First-principles data

DFT-r2SCAN gives CdCa₂As₂ [Cmc2₁] a density of 4.46 g/cm³, an energy above competing phases of -54 meV/atom and a cohesive energy of 3.32 eV/atom. r²SCAN+U+rVV10 gives the (001) surface of Na2CuCr2O8 [P-1] an ionization energy of 6.6 eV. r²SCAN+rVV10 predicts that the (100) surface of Pb2UO5 [C2/c] (against: water) has a semilocal ionisation energy of 5.61 eV and a semilocal electron affinity of 3.88 eV. r²SCAN+rVV10 predicts that the (110) surface of Sn₃Mg₅P₆Te₂ [I4̄3m] has an ionization energy of 5.2 eV. r²SCAN, against HSE06's band edges gives interstitial H in SrAl2Te4 [I422] a defect's donor level, below the conduction-band bottom of 0.83 eV, a defect's acceptor level, above the valence-band top of 1.37 eV, a defect's deepest level, from the nearer band edge of 0.83 eV and a formation energy of interstitial H⁺ at the valence-band top of 0.79 eV. r²SCAN+rVV10 predicts that LaSiTe₃ [R3̄] has a bulk modulus of 21 GPa. DFT-PBEsol predicts that Au₂Ir₄Sc₅Na [P4/mmm] has a mean surface energy of the equilibrium shape of 1.09 J/m², a share of the equilibrium shape on its main form of face of 53 %, a flatness of the equilibrium shape of 2.45, an elongation of the equilibrium shape of 1, a sphericity of the equilibrium shape of 0.79 and a formation energy of a 5 nm particle of -0.674 eV per atom. r²SCAN+U gives CoGeTeO₆ [Cm] a density of 6.28 g/cm³ and an energy above competing phases of 32 meV/atom.